The (103) surface of LaRh2Si2 [I4/mmm] (ending in Rh over Si) was studied in r²SCAN, where its scalar surface stress ½ Tr f (positive if tensile) equals 0.1 N/m.

Within r²SCAN, the (110) surface plane of Zn3IrCa [P4/nmm] (outermost layer IrZn2, subsurface CaZn and, on the other side, outermost layer CaZn, subsurface IrZn2) is found to have a mean surface energy γ of 1.12 J/m^2 and a mean surface stress (f_xx + f_yy)/2 (tension positive) of 0.6 N/m.